{"formula": "orthorhombic Hf2TiN", "sg": "Cmmm, #65", "xc": "HISS", "calculated electronic band gap [eV]": 0.00}
{"formula": "orthorhombic indium vanadate", "xc": "r²SCAN", "remark": "doubtful", "electron effective mass [m₀]": 2.23}
{"formula": "monoclinic UAs2O6", "sg": "C2/m, #12", "xc": "r²SCAN+D3(BJ)", "ρ [g cm⁻³]": 6.485, "average nearest-neighbor distance [Å]": 1.789, "lattice parameter a [Å]": 12.95, "cell parameter along the b axis [Å]": 3.979, "unit cell dimension c [Å]": 4.923, "angle β between the conventional lattice vectors a and c [°]": 102.3}
{"formula": "orthorhombic ordered NbSe0.5S0.5", "sg": "Pmm2, #25", "case": "superlattice, 2/2 stacking", "xc": "GGA-PBEsol", "density of states within about 0.4 eV of the Fermi energy [states/eV per atom]": 0.635}
{"formula": "tetragonal MnCu4ZnInGa", "sg": "P4mm, #99", "case": "superlattice, 2/2 stacking", "xc": "EV93", "magnetic moment [Bohr magnetons per atom]": 0.45}
{"formula": "LiAuP2", "sg": "Cc", "xc": "MACE-MPA-0 (machine-learned potential)", "formation energy from the elements [eV/atom]": -0.34}
{"formula": "PbFCl-type lanthanum fluorosulfide", "xc": "HSE", "formation energy from the elements [eV/atom]": -3.34}
{"formula": "orthorhombic CsAg2IBrCl", "sg": "Pmmn, #59", "case": "superlattice, 2/2 stacking", "xc": "r²SCAN", "average bond length from I to its 2 closest atoms [Å]": 2.784}